Calculated properties

DFT (r2SCAN) run on O-vacancy center near the dielectric/semiconductor interface of HfO2/SiO2/s-Si0.75Ge0.25(001) (strained to Si), 2.5 Å into the amorphous SiO2 from interface 1, the upper (001) face of Si0.75Ge0.25 against SiO2, at a site bonded to 2 Si (remark: one site in one model; one charge is only metastable; the same calculation in HSE06 missed its lab check) finished: energy of the +2/+1 transition level relative to the valence-band edge of Si0.75Ge0.25 = -0.48 eV, energy of the +2/0 transition level relative to the valence-band edge of Si0.75Ge0.25 = -1.48 eV, energy of the +1/0 transition level relative to the valence-band edge of Si0.75Ge0.25 = -2.49 eV
HISS run on Te on Si's site near the interface of pseudomorphic Si0.75Ge0.25 on Si(001), 2.0 Å into the Si from interface 1, at a site bonded to 4 Si (remark: one site in one model; the same calculation in HSE06 missed its lab check) finished: energy of the +2/+1 transition level relative to the valence-band edge of Si0.75Ge0.25 = 0.73 eV, energy of the +1/0 transition level relative to the valence-band edge of Si0.75Ge0.25 = 1.00 eV
DFT (r2SCAN) run on regular Si-Si bond with added N near the interface of SiO2 on Si0.75Ge0.25(001) strained to Si, 1.6 Å into the Si0.75Ge0.25 from interface 1 (remark: one site in one model; a metastable level in HSE06; its rebonding leaves an atom further out short of a bond; the same calculation in HSE06 missed its lab check) finished: energy of the 0/-1 transition level relative to the valence-band edge of Si0.75Ge0.25 = 0.26 eV